Q: What does r²SCAN give for La$_{2}$MgGeN (space group P4/mmm)?
A: The average volume per atom is 22.4 Å^3/atom.

Q: What does r²SCAN give for Y$_{4}$InSnN$_{2}$ (space group P-6m2)?
A: The nearest-neighbour bond length d(Y–N) is 2.43 Å, the nearest-neighbour bond length d(Y–Sn) is 3.24 Å and the nearest-neighbour bond length d(Y–In) is 3.30 Å.

Task: estimate the r²SCAN result for CaYRu$_{4}$ (space group F-43m).
Answer: mean Ca Bader volume 12.2 Å3, mean Y Bader volume 14.8 Å3 and mean Ru Bader volume 20.1 Å3

Task: estimate the r2SCAN+U result for BaLaMnSnO6 (space group Cm).
Answer: crystallographic density D$_{x}$ 6.81 g cm⁻³